Calculated properties

[DFT-PBE] trigonal PtPdSi (#156), strained +3% in shear between [1-100] and [0001]: density of states within about 0.2 eV of the Fermi energy = 0.284 states/eV per atom, elastic strain energy = 3.576 meV atom⁻¹, stress in shear = 2.463 GPa
[HSE06@PBE] monoclinic SnGe3Si2N8 (#6), -1.5% uniaxial deformation along [100]: computed bandgap = 3.59 eV